Calculated properties

## HfMnIr₂ [#225], Rh_Ir center, on 1 of 16 sublattice sites
SevenNet-l3i5 (machine-learned potential) results
ΔE_sub: -0.29 eV

## TaNi₇ [#187], neutral Nᵢ center, supercell of 24 atoms, under tantalum-rich conditions
PET-OMAD-S (machine-learned potential) results
E_f: 0.05 eV

## Zn₂HfO₄ [#55], (010) surface, 14.4 Å slab
HSE06 hybrid DFT results
IP: 6.92 eV

## Ni₆Cu₇Al [#38], Au_Ni center (site 6 of 6), with 16.7% gold
DFT (PBEsol) results
remark: doubtful
net spin magnetic moment per cell: 0.441 μ_B